{"compound": "reaction Al(C2H5)2(acac)* → Al(C2H5)2* + acac* on Al/Cu-terminated θ-CuAl2(101)", "system": "acac: acetylacetonate", "method": "harmonic transition-state theory on RPBE//rev-vdW-DF2", "remark": "the barrier may be far too high, as the path may not begin at the reactant's lowest pose; DFT didn't follow the whole path", "log10(k_rev/s⁻¹) at 300 °C, per site at unit coverages": 4.7, "log₁₀ of the surface reaction probability per collision from the gas phase at 300 °C": -17.0}
{"compound": "the reaction Ru(acac)2(CO)2* + H* → Ru(acac)(CO)2* + Hacac* on Ru(0001)", "system": "Hacac: acetylacetone (enol), acac: acetylacetonate", "method": "harmonic transition-state theory on rev-vdW-DF2", "remark": "this method missed its lab check on barriers; a ligand is bound by another atom than usual; a lower path, on which other bonds change too, may exist; an H atom lies under the surface at this top, so a lower path may exist; only an estimate, as no saddle converged", "log10(k_rev/s⁻¹) at 300 °C, per site at unit coverages": -3.7}
{"compound": "dissociation of adsorbed SiH3Cl into adsorbed SiH2Cl and H on Cl-covered, Si-terminated tetragonal WSi2(112) (8.0 Cl nm⁻²)", "system": "supercell area of 1.24 nm²", "method": "harmonic transition-state theory on r²SCAN+rVV10//rev-vdW-DF2", "remark": "the same calculation in rev-vdW-DF2 missed its lab check on clean surfaces' barriers; the surface itself rearranges; the layer rearranges into a lower form than its reference; the layer rearranges into a higher form than its reference, and a lower one may exist; the layer has a lower arrangement that the search missed; may include a further rebuilding of the surface", "log10(k_rev/s⁻¹) at 300 °C, per site at unit coverages": -0.7}
{"compound": "the reaction O3* → O2* + O* on Ir(111) precovered with 2.5 Me-amd per nm²", "system": "1.61 nm² cell, Me-amd: N,N'-dimethylacetamidinate", "method": "harmonic transition-state theory on RPBE//rev-vdW-DF2", "remark": "an adsorbed state may be short-lived; no saddle was found on the path; may be too fast, as any rise to the separated fragments isn't counted", "log10(k_rev/s⁻¹) at 300 °C, per site at unit coverages": -4.8}